DFT results

## rhombohedral Hf3ZrBN3 (space group R3m, rhombohedral), spin-orbit: if heavy
the Boltzmann equation for a metal (r2SCAN, scaled by Ziman's formula, with PBEsol's spin-orbit correction) results
r2SCAN Ziman electron-phonon resistivity at 77 K, SOC-corrected where applicable: 3.88 μΩ cm